* Ge [Fd-3m], Ag interstitial at the 90° Shockley partial dislocation, Burgers vector 1/6⟨112⟩, line along ⟨110⟩, glide plane (111), core structure: glide set, with the double-period reconstruction, one defect per 16.1 Å of line: r²SCAN distance between silver and its closest atom in the bulk, charge +1 2.60 angstrom, Löwdin charge of Ag in the bulk, charge state +1 0.84 e